First-principles data

Compound  Space group  Functional  Result
ordered CdS0.25Se0.75  P-4m2  PET-OMAD-S (machine-learned potential)  Voigt–Reuss–Hill shear modulus 14.98 GPa; Hill Young's modulus EH 41.09 GPa; elastic stiffness constant C11 78.76 GPa; elastic stiffness constant C12 33.54 GPa; elastic stiffness constant C13 47.59 GPa; elastic stiffness constant C33 64.58 GPa
BiCo4Ga2Nb4Sb  I-4  PET-OMat-S (machine-learned potential)  Voigt–Reuss–Hill shear modulus 72.17 GPa; Hill Young's modulus EH 186.0 GPa; Γ-point frequency of the computational cell's topmost phonon branch 271.4 cm-1; formation energy referenced to the I-42d phases of Nb2Co2GaSb and Nb2Co2GaBi 2.416 meV atom⁻¹; Poisson's ratio (Voigt–Reuss–Hill average) 0.289; longitudinal sound velocity vl (polycrystalline) 5.271 km s⁻¹
HgS3Zn2  P6_3mc  Stillinger-Weber (force field)  Voigt–Reuss–Hill shear modulus 26.94 GPa; Hill Young's modulus EH 73.15 GPa; elastic stiffness constant C11 128.2 GPa; elastic stiffness constant C12 66.73 GPa; elastic stiffness constant C13 64.01 GPa; elastic stiffness constant C33 126.5 GPa
MgSc2Se4  I-42m  MACE-MPA-0+D3(BJ) (machine-learned potential)  Voigt–Reuss–Hill shear modulus 11.36 GPa; Hill Young's modulus EH 30.43 GPa; elastic stiffness constant C11 37.42 GPa; elastic stiffness constant C12 26.02 GPa; elastic stiffness constant C13 28.41 GPa; elastic stiffness constant C33 47.73 GPa